Calculated properties

an O vacancy in amorphous In-Zn oxide (In:Zn = 1:3), 153-atom sample no. 1 by DD-PBE0 (remark: a learned potential made the glass; not checked against measurements) -> activation energy for long-range migration out of the deepest trap site, charge +2 1.00 eV